YPd3Ga4 (P4/mmm) by mBEEF => N(E) within ~0.4 eV of E$_{F}$ 0.455 states/eV per atom
AgCu2PS4 (Pmn21), Ti substituting for P, 1 in 4 by hybrid DFT (HSE06) (remark: doubtful: it includes the strain energy of another functional's geometry) => ΔE$_{sub}$ -1.78 eV